[transition-state theory on RPBE//r2SCAN+rVV10] noncrystalline SiO2 with a mixed termination of Me3SiO (2.1 per nm²) and OH (2.1 per nm²), etch step (*O)3Si(OH) + H2O(g) → (*O)2Si(OH)2 + *OH (H2O breaking the Si-O back bond), Si site with initial Si-O bond lengths of 1.60, 1.61, 1.62 and 1.65 Å, cleavage of the 1.65 Å bond, 1.45 nm² surface cell (remark: r2SCAN+rVV10 missed its lab check on barriers; a higher saddle may lie on the way; one patch of a glass that a learned potential made; one site of one small amorphous model): log10 of the reaction rate per free site in s⁻¹ from the gas phase at 1 Torr and 25 °C = -22.2, log10 of the reaction rate per free site in s⁻¹ from the gas phase at 1 Torr and 250 °C = -11.9, log10 of the reaction rate per free site in s⁻¹ from the gas phase at 1 Torr and 600 °C = -6.3
[transition-state theory on rev-vdW-DF2//r2SCAN+rVV10] Si(001)-(2×1):Br surface, apart from the reacting sites, reaction Si2H6(g) → Si2H5* + H* (dissociative adsorption) at the two atoms of one dimer (bare Si and bare Si), slab model with a 2.36 nm² lateral cell (remark: r2SCAN+rVV10 missed its lab check on barriers): log10 of the reaction rate per free site in s⁻¹ from the gas at 1 Torr and 400 °C = 3.4, log10 of the reaction rate per free site in s⁻¹ from the gas at 1 Torr and 600 °C = 3.0, log10 of the reaction rate per free site in s⁻¹ from the gas at 1 Torr and 800 °C = 2.8, log10 of the reaction rate per free site in s⁻¹ from the gas at 1 Torr and 1000 °C = 2.6, log₁₀ of the first-order rate constant for reaction from the adsorbed state, in s⁻¹, at 400 °C = 10.8, log₁₀ of the first-order rate constant for reaction from the adsorbed state, in s⁻¹, at 600 °C = 11.2
[transition-state theory on HSE06-D3(BJ)//r2SCAN+rVV10] bilayer-stepped 4H-SiC(0001):H surface, reaction SiHCl(g) + H* → SiH2Cl* (insertion in a surface bond) at a surface C atom at a step's edge, slab model with a 2.62 nm² lateral cell (remark: not checked against measurements): log10 of the reaction rate per free site in s⁻¹ from the gas at 1 Torr and 1100 °C = -0.9, log10 of the reaction rate per free site in s⁻¹ from the gas at 1 Torr and 1350 °C = -0.3, log10 of the reaction rate per free site in s⁻¹ from the gas at 1 Torr and 1600 °C = 0.1, log₁₀ of the first-order rate constant for reaction from the adsorbed state, in s⁻¹, at 1100 °C = 7.1, log₁₀ of the first-order rate constant for reaction from the adsorbed state, in s⁻¹, at 1350 °C = 8.0, log₁₀ of the first-order rate constant for reaction from the adsorbed state, in s⁻¹, at 1600 °C = 8.7
[transition-state theory on HSE06-D3(BJ)//r2SCAN+rVV10] H-covered Ge(001)-2×1, reaction Si3H8(g) + H* → SiH3* + Si2H6(g) (exchange with a surface group; the molecule's Si atom gives one of its own H atoms to the leaving group, and takes the surface's) at a surface Ge atom, 2.56 nm² cell (remark: not checked against measurements; a higher saddle may lie on the way): log10 of the reaction rate per free site in s⁻¹ from the gas at 1 Torr and 300 °C = -10.1, log10 of the reaction rate per free site in s⁻¹ from the gas at 1 Torr and 400 °C = -8.4, log10 of the reaction rate per free site in s⁻¹ from the gas at 1 Torr and 500 °C = -7.1, log₁₀ of the first-order rate constant for reaction from the adsorbed state, in s⁻¹, at 300 °C = -3.7, log₁₀ of the first-order rate constant for reaction from the adsorbed state, in s⁻¹, at 400 °C = -1.2, log₁₀ of the first-order rate constant for reaction from the adsorbed state, in s⁻¹, at 500 °C = 0.6
[transition-state theory on RPBE//r2SCAN+rVV10] H-covered Si(001)-2×1, reaction AsH3(g) + H* → AsH2* + H2(g) (exchange with a surface group; the two bonds swap partners) at a surface Ge atom next to Ge, 2.36 nm² cell (remark: not checked against measurements): log10 of the reaction rate per free site in s⁻¹ from the gas at 1 Torr and 400 °C = -11.2, log10 of the reaction rate per free site in s⁻¹ from the gas at 1 Torr and 600 °C = -7.8, log10 of the reaction rate per free site in s⁻¹ from the gas at 1 Torr and 800 °C = -5.7, log10 of the reaction rate per free site in s⁻¹ from the gas at 1 Torr and 1000 °C = -4.2